Within PBE+D3(BJ), a freestanding sheet of In2S3 (parallel-stacked bilayer with S directly above non-interfacial S) is found to have a computed min. direct gap of 1.145 eV. Within PBE+D3(BJ), Sr2CuO2Br (space group R-3m) (remark: doubtful: it includes the strain energy of another functional's geometry) is found to have a formation enthalpy of -2.15 eV per atom.